Calculated properties

Compound & Space group & Method & Bulk modulus B [GPa] \\
\hline
PbZnS2 & R-3m & DFT (LDA) & 31 \\
CGeSn₂ & Pmn2₁ & PET-MAD-S 1.6 (machine-learned potential) & 78 \\
In4TeSe2S & P3m1 & MACE-MPA-0+D3(BJ) (machine-learned potential) & 26 \\
cesium tin fluoride CsSnF₃ & Pm3̄m & DFT (LDA) & 61 \\